Calculated properties

[optB88-vdW//rev-vdW-DF2] AlCp adsorbed on Al-terminated θ-CuAl2(001) precovered with 10.9 Al per nm², lateral cell area: 1.46 nm² (remark: the same calculation in rev-vdW-DF2 missed its lab check on clean surfaces): formation energy (against AlCp(g)) = -1.60 eV
[DD-PBE0] nitrogen substituting for oxygen in amorphous indium gallium zinc oxide (In:Ga:Zn = 4:1:1), averaged over sites, Fermi level at E_C, chemical potentials from ½N2 and ½O2 (remark: a learned potential made the glass; not checked against measurements, and a related check on crystals missed): energy of formation for charge state +1 = 5.66 eV, energy of formation for charge state -1 = 4.06 eV
[HISS] interstitial O in amorphous Ga-Zn oxide (Ga:Zn = 1:2), at a site where it rests at charge 0 as a peroxide ion, with O bonded to Ga at 1.90 Å, Zn at 2.08 Å, and O bonded to Zn at 1.92 Å, Zn at 1.98 Å, Fermi level at the conduction band minimum, against ½O2 (remark: a learned potential made the glass; not checked against measurements, and a related check on crystals missed; one site in one model): energy of formation for charge state 0 = 0.25 eV, energy of formation for charge state -2 = -2.56 eV
[r2SCAN+rVV10//rev-vdW-DF2] Mo(cyclo[CCHCHCHCHCH]) adsorbed on Mo/Si-terminated tetragonal MoSi2(110) (remark: the same calculation in rev-vdW-DF2 missed its lab check): formation energy (reference species: Mo(s), CH4(g), H2(g)) = 7.38 eV